Computed values

| Formula | System | Method | Remark | Result |
|---|---|---|---|---|
| Si–O bond cleavage in Si(OH)3-OSiH3 (a cluster model of SiO2) by H3PO4 in aqueous solution | microsolvated by 2 extra waters, 1 mol/L etchant, associative route | PBE0-D3(BJ)/SMD//B3LYP-D4 | this method missed its lab check; a structure keeps a stray imaginary mode | relative Gibbs energy of TS1 (Si-O formation, 25 °C, separated reactants taken as zero) 42.6 kJ/mol; Gibbs free energy of the second intermediate (adduct) relative to the separated reactants at 25 °C 57.3 kJ/mol |
| Si(CH3)2(OH)-OSi(OH)3 + H2O reaction (aqueous, NH3-assisted, Si-O cleavage, low-k OSG cluster model) | microsolvated by 3 extra waters, 1 mol/L etchant, associative route | PBE0-D3(BJ)/SMD//B3LYP-D4 | this method missed its lab check; in ωB97M-V/SMD it lies below a neighboring minimum, so is no barrier from that side | Gibbs free energy of the first transition state (Si-O bond formation and H transfer) relative to the separated reactants at 25 °C 62.6 kJ/mol |